Computed values

| compound | case | functional | remark | segregation energy at the most stable site, relative to a substitutional site in bulk Mo (negative = favorable segregation) [eV] |
|---|---|---|---|---|
| V-doped Σ11 (332)[1-10] symmetric tilt grain boundary in bcc Mo | one solute atom per 0.93 nm² | DFT (r2SCAN) | this method missed its lab check | 0.07 |